Simulation summary

MgAu2Zn6 [C2/m] by hybrid DFT (HSE06) (remark: doubtful: it includes the strain energy of another functional's geometry) → heat of formation -0.2 eV/atom
STe4Zn5 [I-4, no. 82] by SevenNet-0 (machine-learned potential) → heat of formation -0.5 eV/atom
antimony pentoxide [Pbam, no. 55] by TM → heat of formation -1.4 eV/atom; vs observed: Sb2O5 (C2/c): formation enthalpy -230 kcal/mol, or -1.425 eV/atom (291 K)
CN4NbTi4 [R3m, no. 160] by MACE-MPA-0 (machine-learned potential) → heat of formation -1.5 eV/atom
Co2MoTi3 [P-3m1, no. 164] by PET-OMat-S (machine-learned potential) → heat of formation -0.3 eV/atom
Bi6O12Os [R-3, no. 148] by rev-vdW-DF2 → heat of formation -1.3 eV/atom
normal spinel Mg2SnO4 [Fd-3m] by LAK → heat of formation -2.6 eV/atom
TiPd2In [P4/mmm] by AM05 (remark: doubtful: it includes the strain energy of another functional's geometry) → heat of formation -0.6 eV/atom
In3AlP2Sb2 [Pm] by DFT-PBEsol → heat of formation -0.1 eV/atom
TaW2Mo5 [P42/mmc] by PET-OMat-S (machine-learned potential) → heat of formation -0.1 eV/atom
Ag3CrO4Rb2 [Ibam, no. 72] by PBE+U → heat of formation -1.0 eV/atom
AsB4N2P [P3m1, no. 156] by MACE-MPA-0 (machine-learned potential) → heat of formation -0.1 eV/atom
Co2Ge2Np [I4/mmm, no. 139] by DFT (LDA) → heat of formation -0.2 eV/atom
CoO6WY2 [R-3, no. 148] by vdW-DF-cx (remark: doubtful: it includes the strain energy of another functional's geometry) → heat of formation -2.5 eV/atom
melilite-type dicalcium magnesium disilicate by SevenNet-0 (machine-learned potential) → heat of formation -3.0 eV/atom; vs observed: formation enthalpy -926.2 kcal/mol (akermanite, 298 K)
HfNaO5P [C2/c, no. 15] by hybrid DFT (HSE06) (remark: doubtful: two programs disagree under PBEsol) → heat of formation -2.9 eV/atom